At the r2SCAN level, Ca4La4IrRu [I4/mmm] (-1% biaxial strain in the (001) plane) shows a strain perpendicular to the (001) plane of 0.734 %.
According to r2SCAN, Sc6CuAuIn4 [I4/mmm] (ε_biax = +3% in the (001) plane) has a strain perpendicular to the (001) plane of -4.349 %.
At the r2SCAN level, Fe4HfSi3 [P4/mmm] (ε_biax = -2% in the (001) plane) shows a strain perpendicular to the (001) plane of 1.591 %.
At the r2SCAN level, Cs2SeI4 [I4/mmm] (ε_biax = +2.4% in the (001) plane) shows a strain perpendicular to the (001) plane of -1.969 %.
At the r2SCAN level, Si2CGe [I-42d] (ε_biax = -2.25% in the (001) plane) shows a strain perpendicular to the (001) plane of 1.665 %.
At the r2SCAN level, HfPdNi2Ge2 [P4mm] (+2% biaxial strain in the (001) plane) shows a strain perpendicular to the (001) plane of -2.373 %.
At the r2SCAN level, GaAl2BN4 [I-42m] (ε_biax = -3% in the (001) plane) shows a strain perpendicular to the (001) plane of 2.752 %.
According to r2SCAN, Mg2SSe [I-42d] (ε_biax = -3% in the (001) plane) has a strain perpendicular to the (001) plane of 3.918 %.
According to r2SCAN, rutile HfO2 [P42/mnm] (ε_biax = +2% in the (001) plane) has a strain perpendicular to the (001) plane of -1.171 %.
According to r2SCAN, Pd4Se [P-421c] (ε_biax = -3% in the (001) plane) has a strain perpendicular to the (001) plane of 5.070 %.
According to r2SCAN, Sn2GeSi [P-4m2] (-1% biaxial strain in the (001) plane) has a strain perpendicular to the (001) plane of 0.821 %.
According to r2SCAN+D3(BJ), BiSbOS2 [P4/nmm] (-3% biaxial strain in the (001) plane) has a strain perpendicular to the (001) plane of 2.299 %.
At the r2SCAN level, FePd [I41/amd] (+0.5% biaxial strain in the (001) plane) shows a strain perpendicular to the (001) plane of -0.668 %.
At the r2SCAN level, IrPtSn4 [P4/mmm] (-1.6% biaxial strain in the (001) plane) shows a strain perpendicular to the (001) plane of 1.847 %.
According to HSE06, Ag3As11 [Cm] (ε_biax = +2% in the (001) plane) (remark: doubtful: a label or description may not fit the structure that was computed) has a strain perpendicular to the (001) plane of -1.290 %.
At the HSE06 level, BaAg2SiSe4 [I-42m] (ε_biax = +1.5% in the (001) plane) shows a strain perpendicular to the (001) plane of -1.985 %.
At the r2SCAN level, ThCr2Si2-type SrCo2Si2 (ε_biax = +1% in the (001) plane) shows a strain perpendicular to the (001) plane of -1.370 %.
At the r2SCAN level, MgCoGe [P4/nmm] (ε_biax = -0.75% in the (001) plane) shows a strain perpendicular to the (001) plane of 0.570 %.
According to r2SCAN, TaIr2Cu [I4/mmm] (+0.8% biaxial strain in the (001) plane) has a strain perpendicular to the (001) plane of -1.107 %.
According to r2SCAN, AgCu8 [I4/mmm] (+1.6% biaxial strain in the (001) plane) has a strain perpendicular to the (001) plane of -2.454 %.
At the HSE06 level, Cs2MoF5 [P4/mmm] (ε_biax = -0.75% in the (001) plane) (remark: not the ground state) shows a strain perpendicular to the (001) plane of 0.155 %.
According to r2SCAN, anti-ThCr2Si2-type La2BiO2 (ε_biax = -0.8% in the (001) plane) has a strain perpendicular to the (001) plane of 0.619 %.
According to r2SCAN, InGa2AlP4 [P-4m2] (+1% biaxial strain in the (001) plane) has a strain perpendicular to the (001) plane of -0.957 %.
At the r2SCAN level, WZnAl2 [I-4m2] (ε_biax = -2% in the (001) plane) shows a strain perpendicular to the (001) plane of 0.935 %.
According to PBEsol, ordered chalcopyrite ZnSnP2 (ε_biax = +2% in the (001) plane) has a strain perpendicular to the (001) plane of -2.002 %.
According to r2SCAN, Be2SnSiP4 [I-4] (+1% biaxial strain in the (001) plane) has a strain perpendicular to the (001) plane of -0.761 %.
According to r2SCAN, HfS [I41md] (ε_biax = -1% in the (001) plane) has a strain perpendicular to the (001) plane of 0.738 %.
According to r2SCAN, HgZn4S5 [I-4] (ε_biax = +0.8% in the (001) plane) has a strain perpendicular to the (001) plane of -1.009 %.
At the r2SCAN level, Ti3Au [P4/mmm] (ε_biax = -1% in the (001) plane) shows a strain perpendicular to the (001) plane of 1.553 %.
At the r2SCAN level, chalcopyrite ZnSnSb2 (ε_biax = +3.6% in the (001) plane) shows a strain perpendicular to the (001) plane of -3.495 %.
At the r2SCAN level, AgAlSe2 [P-4m2] (ε_biax = +1.5% in the (001) plane) shows a strain perpendicular to the (001) plane of -1.810 %.
According to PBEsol, B2NP [P-4m2] (+2.4% biaxial strain in the (001) plane) has a strain perpendicular to the (001) plane of -1.132 %.